Computed values

Q: What does PBEsol, from the optical spectrum give for trigonal PbNb₂CF₂ [P3̄m1] (wavelength: 633, thickness: 10)?
A: The intraband plasma energy ħω_p is 5.76 eV.

Task: estimate the r2SCAN+rVV10 result for CaCuSi [P-6m2].
Answer: total magnetic moment per atom 0.0 μB per atom

Task: estimate the r2SCAN meta-GGA result for Li4Pd2SiAs [P-4m2].
Answer: V/N 13 Å³ per atom

Q: What does r2SCAN+rVV10 give for YSbO3 [P21/c]?
A: The V/N is 16 Å³ per atom.

Q: What does r2SCAN, with polar phonons by Feynman's polaron give for trigonal Na₂PdC₂ [P3̄m1]?
A: The mp* (large electron polaron) is 0.271 mₑ.

Q: What does r2SCAN meta-GGA give for Ca2AlTaO6 [P21/c]?
A: The relative coherence contribution to the lattice thermal conductivity at 300 K (r2SCAN) is 9 %, the highest-to-lowest directional ratio of lattice thermal conductivity κl at 300 K obtained by solving the BTE with r2SCAN force constants is 1.11, the 300 K lattice thermal conductivity (LTC) in the lowest-κ direction from r2SCAN Boltzmann transport calculations is 6.17 W/m-K, the average frequency-normalised phonon broadening at 300 K at the r2SCAN level is 1.8 %, the r2SCAN Boltzmann-transport lattice thermal conductivity κl along the best-conducting direction at 300 K is 6.84 W/m-K and the phonon mean-free-path at a normalised accumulated thermal conductivity of 0.5 at 300 K (Peierls–Boltzmann equation, r²SCAN) is 36.9 nm.

Q: What does r2SCAN+rVV10 give for RbB2F7 [P2/c]?
A: The frequency of the softest optical mode at the Brillouin-zone center is 17 cm-1 and the max. Gamma-point phonon frequency (incl. LO/TO splitting) is 1324 cm-1.

Q: What does Boltzmann equation in PET-MAD, on a structure that the potential relaxed and DFT didn't give for monoclinic PdSeS [P2₁/c] (temperature: 300)?
A: The ratio of coherences' conductivity κC to total lattice thermal conductivity at 300 K (Boltzmann equation, machine-learned force field) is 1 %, the relative weight of the four-phonon channel in the scattering of phonons that carry heat, from MLIP-based Boltzmann transport at 300 K is 7 % and the Λ50 at 300 K (phonon BTE, MLIP) is 56.2 nm.

Q: What does r2SCAN+rVV10 give for tetragonal Ba₂NiTiO₅ [P4/mmm]?
A: The ΔEf is -2.8 eV per atom.

Task: estimate the r2SCAN meta-GGA result for monoclinic PbGe₃S₄ [Pm].
Answer: m*_DOS,e 0.62 mₑ, m*e along the lightest axis 0.10 mₑ, electron effective mass in the heaviest direction 1.29 mₑ, splitting between the lowest and next conduction bands at the conduction band minimum 1.53 eV, DOS effective mass md* for holes 1.11 mₑ and lowest hole effective mass in any crystal direction 0.37 mₑ

Task: estimate the r2SCAN+rVV10 result for cubic Cu₃TiS₄ [P4̄3m] (remark: the magnetic order is undecided).
Answer: site magnetic moment (max.) 0.15 μB, magnetic polarization J 0.06 T, absolute spin polarisation at the Fermi level 57 % and energy of the lowest non-ferromagnetic order relative to the ferromagnetic state 3.7 meV per magnetic atom

Task: estimate the r2SCAN meta-GGA result for monoclinic B₂S₃.
Answer: theoretical density 1.84 g/cm3, decomposition energy ΔEd (compound minus competing phases) -26 meV per atom and cohesive energy 4.74 eV per atom
Experiment gives it a density of 1.93 g/cm³ (monoclinic). Experiment gives B2S3 (phase not stated) a cohesive energy of 4.4 eV per atom (heats of formation).